Computed values

compound; system; functional; ⁷³Ge quadrupolar coupling constant [MHz]; integrated spin magnetization in the atom's Voronoi volume [electrons]
AlN; Ge_Al-V_Al pair, charge 0, spin 1, about C1 symmetry, nucleus: Ge with 4 N at 1.79 to 1.90 Å, part of the defect, 3.75 Å from the atom with the most spin; r2SCAN on HSE06 geometries; 33.8; 0.000